{"formula": "pyrite-type NiAs2", "case": "Ni_As⁰ defect, 24-atom cell", "xc": "PBE", "density of states within about 0.4 eV of the Fermi level [states/eV per atom]": 0.408}
{"formula": "BaIr2P2", "sg": "I4/mmm", "case": "As_P defect, 10% As", "xc": "PBEsol", "density of states within about 0.4 eV of the Fermi level [states/eV per atom]": 0.459}
{"formula": "Ba4Mg2In2Si3Ge", "sg": "Fmm2", "case": "Ge_Mg⁰ defect (next to 1 Ge and 2 Si), 24-atom cell", "xc": "r2SCAN", "density of states within about 0.4 eV of the Fermi level [states/eV per atom]": 0.347}
{"formula": "LaRu2Si2", "sg": "I4/mmm", "case": "V_Ru⁰ defect, 25-atom cell", "xc": "PBEsol", "density of states within about 0.4 eV of the Fermi level [states/eV per atom]": 0.563}
{"formula": "Lu2IrAgBi2", "sg": "R3m", "case": "Lu_Ir⁰ defect, 24-atom cell", "xc": "rev-vdW-DF2", "density of states within about 0.4 eV of the Fermi level [states/eV per atom]": 0.392}
{"formula": "Pt3TeSe5", "sg": "P3m1", "case": "Bi_Pt defect (site 2 of 3), 1 in 12", "xc": "rev-vdW-DF2", "density of states within about 0.4 eV of the Fermi level [states/eV per atom]": 0.317}
{"formula": "CoNi3Si4", "sg": "R3", "case": "Ga_Si defect (next to 1 Co, 6 Ni and 6 Si), 1 in 16", "xc": "PBE", "density of states within about 0.4 eV of the Fermi level [states/eV per atom]": 0.344}
{"formula": "Nb2W2SSe7", "sg": "Pm", "xc": "r2SCAN+rVV10", "remark": "doubtful", "density of states within about 0.4 eV of the Fermi level [states/eV per atom]": 0.346}
{"formula": "Pb2TiVO6", "sg": "P4/mmm", "xc": "LAK", "density of states within about 0.4 eV of the Fermi level [states/eV per atom]": 0.267}
{"formula": "Ti5Te4", "sg": "I4/m", "case": "V_Ti⁰ defect (12-fold site), 27-atom cell", "xc": "PBEsol", "density of states within about 0.4 eV of the Fermi level [states/eV per atom]": 0.823}
{"formula": "BeGeAs2", "sg": "P3m1", "case": "As_Ge⁰ defect, 36-atom cell", "xc": "PBEsol", "density of states within about 0.4 eV of the Fermi level [states/eV per atom]": 0.139}
{"formula": "AgCuMn2Sb2", "sg": "P-4m2", "case": "Se_Sb defect, 1 in 8", "xc": "PW91", "density of states within about 0.4 eV of the Fermi level [states/eV per atom]": 0.480, "spin polarisation near the Fermi level [%]": -2.64, "net spin moment of the cell [μB]": 0.666, "largest spin moment on one atom [μB]": 3.934}
{"formula": "TaCrMoC3", "sg": "P3m1", "case": "vanadium incorporated on the Ta sublattice, under +1% of biaxial strain in the (0001) plane, 25% V", "xc": "PBE", "density of states within about 0.4 eV of the Fermi level [states/eV per atom]": 0.518, "spin polarisation near the Fermi level [%]": 11.65, "net spin moment of the cell [μB]": 6.075, "largest spin moment on one atom [μB]": 1.575}
{"formula": "CuZr2Sb3", "sg": "P-4m2", "case": "V_Zr⁰ defect, 24-atom cell", "xc": "PBEsol", "density of states within about 0.4 eV of the Fermi level [states/eV per atom]": 0.566}
{"formula": "LaSbTe", "sg": "P4/nmm", "case": "V_Sb⁰ defect, 24-atom cell", "xc": "PBE", "remark": "doubtful", "density of states within about 0.4 eV of the Fermi level [states/eV per atom]": 0.291}
{"formula": "SnGe", "sg": "P4/nmm", "case": "B_Ge defect, 1 in 16", "xc": "r2SCAN", "density of states within about 0.4 eV of the Fermi level [states/eV per atom]": 0.486}
{"formula": "PdNiSi2", "sg": "Pmm2", "case": "C_Si defect (next to 2 Ni, 4 Pd and 4 Si), 6.25% C", "xc": "r2SCAN", "density of states within about 0.4 eV of the Fermi level [states/eV per atom]": 0.279}
{"formula": "TaNiB2", "sg": "Pnma", "xc": "r2SCAN", "density of states within about 0.4 eV of the Fermi level [states/eV per atom]": 0.312}
{"formula": "YScNb2Se12", "case": "atomically thin sheet", "xc": "MS2", "density of states within about 0.4 eV of the Fermi level [states/eV per atom]": 0.274}
{"formula": "W3ZrGeSi4", "sg": "Cm", "xc": "PBE", "density of states within about 0.4 eV of the Fermi level [states/eV per atom]": 0.239}
{"formula": "In2CTe", "sg": "R3m", "case": "Zn_In defect (3-fold site), 12.5% Zn", "xc": "PBE", "density of states within about 0.4 eV of the Fermi level [states/eV per atom]": 0.182}
{"formula": "HfTaRu2O8", "sg": "C2/m", "xc": "r2SCAN", "density of states within about 0.4 eV of the Fermi level [states/eV per atom]": 0.344, "spin polarisation near the Fermi level [%]": -88.42, "largest spin moment on one atom [μB]": 1.165}
{"formula": "NiSi", "sg": "Pmmn", "case": "Al_Si defect, 25% Al", "xc": "PBE", "density of states within about 0.4 eV of the Fermi level [states/eV per atom]": 0.213}
{"formula": "In4Sb3As", "sg": "P3m1", "case": "Ru_In defect (site 4 of 4), 1 in 16", "xc": "PBEsol", "density of states within about 0.4 eV of the Fermi level [states/eV per atom]": 0.181}